Computed values

HF attack on an InCl<sub>2</sub>(H<sub>2</sub>O)-SbH<sub>2</sub> cluster representing InSb with In–Sb bond rupture in aqueous medium, alternative path (not the lowest found) with the incoming ligand adding to the metal first, 3 extra explicit waters, 1 M etchant
functional: PBE0-D3(BJ)/SMD//B3LYP-D4
remark: this method missed its lab check; the vibrations don't confirm a saddle; the metal has fewer neighbors than in many solids, so may react far more easily than its film; the metal may hold too few waters; ωB97M-V's barriers on metals are below measured ones
Gibbs energy barrier at 25 °C (largest rise from the reactants or any minimum reached first): 113.9 kJ/mol

CH<sub>2</sub>OH adsorbed on CH<sub>3</sub>-precovered Ru(0001) with 5.9 CH<sub>3</sub> per nm², cell cross-section 1.02 nm^2
functional: rev-vdW-DF2
net Bader charge on the adsorbate: -0.28 e
work function change on adsorption: 0.12 eV
highest harmonic wavenumber of the adsorbate: 3553 cm-1

gaseous Mn(CF3)(CO)4⁻, doublet, anion of: tetracarbonyl(trifluoromethyl)manganese
functional: ωB97X-D3(BJ)
shortest Mn-C distance (center to ligand): 1.798 Å
longest Mn-C distance (center to ligand): 2.059 Å
smallest C-Mn-C angle: 88 degrees
largest C-Mn-C angle: 169 degrees

bare MgO(100), surface Mg atom (bonded to 5 O, and to N of the adsorbate; 0.2 Å above the adsorbate-free surface's top heavy atom; one of 3 alike) beside intact adsorbed Zr(NMe2)4, coverage 0.71 per nm²
functional: HSE06 ΔSCF on r2SCAN+rVV10 geometries
remark: its lab check passed, but had no case like this
core-level Mg 2p3/2 binding-energy shift (relative to the substrate's own line): 0.41 eV

gas-phase protolysis TaH3Cp2 + CH3C(O)OH → TaH3(CH3C(O)O)Cp + CpH
functional: PW6B95-D3(BJ)//ωB97X-D3(BJ)
remark: the same calculation in ωB97M-V missed its lab check on activation energies; part of the path wasn't followed, so the barrier may be higher
activation enthalpy at 298 K (from separated reactants, singlet path): 154.5 kJ/mol

(-111) surface of monoclinic HfO<sub>2</sub>, originally clean, then F-substituted (O replaced by 2 F, 10.7 per nm²), recoil ejection of HfF2 from the surface, whole HfF<sub>2</sub> group kicked along the outward surface normal, 4 Hf–F bonds to the surface, group's Hf atom 1.63 Å below the topmost atom, 1.31 nm² cell, 0 K
functional: r2SCAN molecular dynamics
remark: not checked against measurements; it probably comes clear as an ion, and the cost of making it neutral is counted; may be off, as the trajectory didn't conserve energy well; the threshold for a recoil of one of its atoms alone could be quite different
threshold recoil energy (at which the Hf leaves as HfF4): 10.6 eV

amorphous InGaO_x (In/Ga = 1/5), Ga atom (bonded to 5 O; 3.40 Å from the defect) at interstitial H (charge -1; as a hydroxyl; nearest metals Ga at 2.3 Å, Ga at 2.8 Å, Ga at 2.8 Å, Ga at 2.8 Å and Ga at 3.2 Å)
functional: r2SCAN
remark: such values missed their lab check; a learned potential made the glass; the structure isn't a minimum in HSE06; metals trap two of the electrons, and in HSE06 such forms are almost never as stable as charge +1
quadrupole coupling C_Q of ⁷¹Ga: 15.4 MHz
field-gradient asymmetry η: 0.22

wurtzite-phase AlN in which arsenic occupies 8.33% of the anion positions, lowest unconstrained ferroelectric switching pathway identified for 48 f.u., Al<sub>48</sub>N<sub>44</sub>As<sub>4</sub> supercell, zero external stress
functional: r2SCAN+rVV10
volume per cation site (at the transition state): 22.60 Å³
c/a ratio (at the transition state): 1.612
calculated band gap (at the transition state): 3.33 eV

the reaction H2O2* → OOH* + H* on Mo(110) precovered with 3.6 PF3 per nm², 1.12 nm² cell
functional: optB88-vdW//rev-vdW-DF2
remark: the same calculation in rev-vdW-DF2 missed its lab check on clean surfaces' barriers; only an estimate, as no saddle converged; a reactant or product has no intact minimum; the clean surface's value is doubtful
energy of the transition state less that on the clean surface, both relative to the gas: -0.16 eV

hydroxylated α-cristobalite SiO<sub>2</sub>(101) with 4.9 single silanols per nm², reaction O-H* + SbBr3 → O-SbBr2* + HBr (first ligand exchange), periodic surface cell, 1.63 nm²
functional: transition-state theory on HSE06-D3(BJ)//r2SCAN+rVV10
remark: r2SCAN+rVV10 missed its lab check on barriers; a higher saddle may lie on the way; the products lie above the transition state
log10 of the rate constant of crossing the barrier in s⁻¹ (from the adsorbed state, 300 °C): 5.7
log10 of the rate constant of crossing the barrier in s⁻¹ (from the adsorbed state, 400 °C): 6.7

amorphous phase of In-Ga-Zn-O with 1:1:4 cation stoichiometry, Zn atom (bonded to 4 O; to 5 O without the defect; 3.60 Å from the defect) at interstitial H (charge -1; as H on metal; nearest metals Zn at 1.6 Å, Zn at 1.7 Å, Ga at 3.0 Å, Ga at 3.1 Å and Zn at 3.6 Å)
functional: HSE06 on r2SCAN geometries
remark: such values missed their lab check; a learned potential made the glass; usually not the lowest form at this charge
quadrupole coupling C_Q of ⁶⁷Zn: 23.1 MHz

the first transition state in the aqueous cleavage of the Sn-O bond of Sn(OH)3-OSn(OH)3 (a cluster model of SnO2) by H3PO4, 4 further explicit waters, etchant at 1 mol/L, a path on which the metal first binds the new group; at this point: Sn-O forms
functional: B3LYP-D4/C-PCM
Sn-O distance (bond to the leaving group): 2.050 Å
magnitude of the imaginary frequency: 71 cm-1
Sn-O distance (forming bond): 2.983 Å
angle between the forming bond and the bond to the leaving group: 73 degrees

reaction Rh(MeCp)(chd)* → Rh(chd)* + (MeCp)* on Rh(111) precovered with 7.6 CO per nm², 1.57 nm² cell, chd: 1,3-cyclohexadiene
functional: optB88-vdW//rev-vdW-DF2
remark: the same calculation in rev-vdW-DF2 missed its lab check on clean surfaces' barriers; any barrier to entering the layer is left out; the saddle is mainly another motion than the bond's breaking
energy of the transition state relative to the gas-phase reactant: -1.77 eV

hydroxylated anatase TiO2(001), with 4.7 terminal OH per nm², Cl atom (in Cl5Si2; bonded to Si; one of 5 alike) of the adsorbed product of the step O-H* + Si2Cl6 → O-Si(SiCl3)Cl2* + HCl (SiCl3 = trichlorosilyl), coverage 0.78 per nm²
functional: r2SCAN ΔSCF on r2SCAN+rVV10 geometries
remark: not checked against measurements; the real surface's full reconstruction is left out; the product may have lower forms
core-level Cl 2p3/2 binding-energy shift (relative to Cl bonded to Si in gaseous Si2Cl6): -1.14 eV
initial-state part of the Cl 2p3/2 shift (relative to Cl bonded to Si in gaseous Si2Cl6): -0.29 eV
final-state (screening) part of the Cl 2p3/2 shift (relative to Cl bonded to Si in gaseous Si2Cl6): -0.85 eV

InP (indium phosphide) [F-43m], periodically ordered alloy containing 1 Al_In per 8 In lattice sites, cell formula In<sub>7</sub>AlP<sub>8</sub>, SG F-43m, charge 0, shear plane (111), shear direction [11-2], other σ<sub>ij</sub> = 0
functional: r2SCAN
volume change (at 21% shear strain): -1.4 %
volume change (at 24.5% shear strain): -2.0 %
volume change (at 28% shear strain): -2.7 %
volume change (at 31.5% shear strain): -3.4 %
volume change (at 35% shear strain): -4.3 %
volume change (at 38.5% shear strain): -5.2 %

CuAu-I ordered InGaAs<sub>2</sub>, platinum atom occupying a gallium lattice site (Pt<sub>Ga</sub>), alloy with ordered site occupancies, energetically preferred defect structure taken separately for each charge
functional: HSE06
remark: not checked against measurements
transition level above the valence band top at a hydrostatic volume change of -1.5% (0/-1): 0.462 eV
transition level above the valence band top at a hydrostatic volume change of +1.5% (0/-1): 0.465 eV
transition level above the valence band top at -2% biaxial strain in the (001) plane (0/-1): 0.466 eV
transition level above the valence band top at +2% biaxial strain in the (001) plane (0/-1): 0.427 eV
transition level above the valence band top at -1% strain under uniaxial stress along [100] of the tetragonal cell in the most favourable orientation (0/-1): 0.461 eV
transition level above the valence band top at +1% strain under uniaxial stress along [100] of the tetragonal cell in the most favourable orientation (0/-1): 0.460 eV

TaN [P-6m2], La migration by the vacancy mechanism, on Ta's site, paired with a vacancy of Ta
functional: r2SCAN
remark: a structure wasn't relaxed in its final electronic state
Bader charge of La (at the transition state): 1.44 e
magnetic moment of La (at the transition state): 0.03 μB
relaxation volume (at the transition state): 9.8 Å³
shortest La-N distance (at the transition state): 2.32 Å
shortest La-Ta distance (at the transition state): 2.90 Å

4H-silicon carbide, complex formed by a boron atom occupying a silicon lattice site and a magnesium atom occupying a silicon lattice site (B<sub>Si</sub>–Mg<sub>Si</sub>), Si(k) and Si(k) sites, total magnetization 1 μ_B (q = -2) and 0 μ_B (q = -3), metastable structure at q = -3
functional: DD-r2SCAN
remark: the pair isn't bound at some charges; such barriers missed their lab check, and real ones can be far lower
classical capture barrier from the configuration-coordinate curves (electron capture at charge -2): 0.30 eV
Marcus capture barrier (electron capture at charge -2): 0.33 eV
Marcus capture barrier (hole capture at charge -3): 1.96 eV

α-Al<sub>2</sub>O<sub>3</sub>(1-102) following HF adsorption on the bare surface to θ = 12.3 nm⁻², removal of one surface atom as AlF3(g), 1.22 nm^2 surface supercell
functional: rev-vdW-DF2//r2SCAN+rVV10
remark: not checked against measurements; a rebuilt layer, which a real surface needn't reach; an upper bound
removal energy (at the easiest site found, with any ligands taken from the surface): 2.35 eV

β-Si<sub>3</sub>N<sub>4</sub>(0001) with 6.0 NH<sub>2</sub>/nm² and 6.0 NH/nm², band of the Si-N stretch of NH2 bonded to Si (one mode per cell) at the reacting site before the step N-MoCl4* + NH3 → N-MoCl3(NH2)* + HCl (earlier: MoCl5 binds at N-H and loses Cl as HCl; one surface proton had also moved), supercell cross-section 1.5 nm²
functional: r2SCAN+rVV10
remark: not checked against measurements
infrared intensity (per cell, field normal to the surface): 11 km/mol

Ce-doped zinc-blende ZnO (4.17% of cation sites) with 4.17% compensating cation vacancies, unstressed, disorder represented by a single Zn<sub>44</sub>Ce<sub>2</sub>O<sub>48</sub> quasirandom cell
functional: r2SCAN
remark: the same calculation in HSE06 missed its lab check
calculated band gap (counting any defect levels): 1.23 eV

amorphous In<sub>2</sub>O<sub>3</sub>, random O atom, free of defects
functional: r2SCAN with half a core hole
remark: such values missed their lab check; a learned potential made the glass
onset of the O K-edge absorption (where the cross-section reaches 0.25 Mb, with 1 eV broadening, calibrated to ZnO's measured peak, mean over 56 sites): 531.39 eV
onset of the O K-edge absorption (where the cross-section reaches 0.25 Mb, with 1 eV broadening, calibrated to ZnO's measured peak, lowest of 56 sites): 530.79 eV
onset of the O K-edge absorption (where the cross-section reaches 0.25 Mb, with 1 eV broadening, calibrated to ZnO's measured peak, highest of 56 sites): 532.09 eV
scatter (1σ) of the onset of the O K-edge absorption (over 56 sites): 0.31 eV
onset of the O K-edge absorption (where the cross-section reaches 0.25 Mb, with 1 eV broadening, calibrated to ZnO's measured peak, mean over the 19 sites where it's bonded to 3 In): 531.16 eV
onset of the O K-edge absorption (where the cross-section reaches 0.25 Mb, with 1 eV broadening, calibrated to ZnO's measured peak, mean over the 37 sites where it's bonded to 4 In): 531.51 eV

zinc monoxide (ZnO), Tc incorporated on the Zn sublattice, charge +2, spin 1/2, about Cs symmetry, nucleus: O with 1 Tc at 1.84 Å and 3 Zn at 2.08 to 2.19 Å, 1.84 Å from the atom with the most spin
functional: r2SCAN on HSE06 geometries
remark: the ground state is unsure
quadrupole coupling eQVzz/h of ¹⁷O: 3.12 MHz
net spin on the atom (in its Voronoi cell): 0.093 electrons

O vacancy with added H near the interface of SiO2 on the polar faces of 4H-SiC (model 3), 0.8 Å inside the amorphous SiO<sub>2</sub> layer from interface 1, which it forms with the Si face ((0001)) of 4H-SiC
functional: HSE06
remark: one site in one model; not checked against measurements
binding energy (positive if bound) relative to a free H atom (charge +1 before and after): 4.27 eV
binding energy (positive if bound) relative to a free H atom (Fermi level at the VBM of 4H-SiC): 3.18 eV
binding energy (positive if bound) relative to a free H atom (Fermi level at mid-gap of 4H-SiC): 1.61 eV

amorphous InGaO_x (In/Ga = 1/2), O atom (bonded to 1 In and 2 Ga; 3.51 Å from the defect) (the higher in coupling of 2 such) at an O vacancy (charge +2; the missing O was bonded to 2 In and 1 Ga; nearest metals In at 1.6 Å, Ga at 2.6 Å, In at 2.6 Å, Ga at 3.1 Å and Ga at 3.6 Å)
functional: HSE06 on r2SCAN geometries
remark: such values missed their lab check; a learned potential made the glass; includes a lasting rearrangement of the glass
quadrupole coupling C_Q of ¹⁷O: 4.95 MHz

amorphous InGaZnO<sub>4</sub>, O atom (bonded to 1 In, 1 Ga and 1 Zn; 2.66 Å from the defect) at an O vacancy (charge +2; the missing O was bonded to 1 In and 2 Zn; nearest metals Zn at 2.0 Å, In at 2.2 Å, Zn at 2.4 Å, Ga at 2.7 Å and Ga at 2.7 Å)
functional: r2SCAN
remark: not checked against measurements; a learned potential made the glass; without the cell's charged background, about 0.2 eV higher per unit of positive charge; with the core hole its sign may differ
initial-state O 1s binding-energy shift (relative to its element's mean in the defect-free film): 0.24 eV
initial-state O 1s binding-energy shift (relative to the same atom without the defect): 0.28 eV

Si (silicon), complex formed by gold at a substitutional site and the chromium interstitial (Au<sub>Si</sub>–Cr<sub>i</sub>), charge 0, spin 3/2, about C3v symmetry, nucleus: Si with 4 Si at 2.32 to 2.35 Å, 4.83 Å from the atom with the most spin, mean of 3 alike
functional: DD-PBE0 on HSE06 geometries
remark: may be spin-contaminated; sensitive to the k-mesh
net spin on the atom (in its Voronoi cell): 0.011 electrons

Ti<sub>5</sub>Si<sub>3</sub> (pentatitanium trisilicide) [P6<sub>3</sub>/mcm], complex formed by the chlorine interstitial and a titanium vacancy (Cl<sub>i</sub>–V<sub>Ti</sub>), Ti(6g) vacancy
functional: r2SCAN
remark: not checked against measurements; a lower pair with a displaced host atom isn't counted
formation energy relative to that of Cl's most stable site (extreme Ti-rich limit, where a native defect costs no energy): 3.30 eV
formation energy relative to that of Cl's most stable site (extreme Si-rich limit, where a native defect costs no energy): 1.73 eV
formation energy relative to that of Cl's most stable site (chemical potentials midway between their two extremes): 2.51 eV

amorphous Ga-Zn oxide (Ga:Zn = 2:1), H atom (neighbours Ga at 1.60 Å (which has 3 O), Zn at 1.93 Å (3 O); nearest O at 2.73 and 2.74 Å) at an O vacancy holding two H (charge 0; as two H on metals; the missing O was bonded to 2 Ga and 2 Zn; nearest metals Ga at 2.2 Å, Ga at 2.4 Å, Zn at 2.5 Å, Zn at 2.6 Å and Ga at 3.6 Å)
functional: HSE06 on r2SCAN geometries
remark: such values missed their lab check, which had only other elements; a learned potential made the glass
quadrupole coupling C_Q of ²H: 0.066 MHz
field-gradient asymmetry η: 0.31

AlF<sub>3</sub>···PH<sub>3</sub> precursor complex on the gas-phase protolysis pathway to Al(PH<sub>2</sub>)F<sub>2</sub> + HF, spin multiplicity 1
functional: PW6B95-D3(BJ)//ωB97X-D3(BJ)
remark: not checked against measurements
enthalpy at 298 K relative to the separated reactants: -84.0 kJ/mol

first transition state in the aqueous cleavage of the Si-Si bond of Si(NH2)3-SiH3 (a cluster model of silicon-rich nitride) by HF2⁻, 3 further explicit waters, etchant at 1 mol/L, associative path; at this point: Si-F forms
functional: B3LYP-D4/C-PCM
Si-Si distance (bond to the leaving group): 2.333 Å
magnitude of the imaginary frequency: 110 cm-1
Si-F distance (forming bond): 2.342 Å
angle between the forming bond and the bond to the leaving group: 75 degrees

isolated Al adatom on Au(111) under 1.5% biaxial compressive strain
functional: transition-state theory on r2SCAN+rVV10
remark: not checked against measurements; only a scale, as the barrier is under 3 kT
rate per path of hopping in the easiest direction (250 °C): 3.2e+11 s⁻¹
rate per path of hopping in the easiest direction (400 °C): 5.5e+11 s⁻¹